Computed values

With HSE06, we obtain for As(Si)–Fᵢ in alpha-quartz SiO₂ (P3₂21, No. 154) (charge +1, spin 1/2, about C1 symmetry, nucleus: O with 2 Si at 1.60 to 1.62 Å, 4.06 Å from the atom with the most spin) a ¹⁷O A-tensor eigenvalue of smallest magnitude of 0.22 MHz, a ¹⁷O HFC principal value Aii (second largest in magnitude) of 0.39 MHz, an oxygen-17 hyperfine interaction tensor eigenvalue farthest from zero of -10.4 MHz and a core-polarisation term of the isotropic ¹⁷O HFCC of 2.79 MHz.